{"compound": "free-standing (100) slab of monoclinic (P21/c) ZrO₂ with 6 cation layers", "system": "each surface carrying 1 added H₂O per 28 Å²", "method": "r2SCAN+rVV10", "remark": "not checked against measurements", "excess energy over the bulk monoclinic (P21/c) polymorph and free H₂O molecules at 0 K [meV per cation]": 249.3}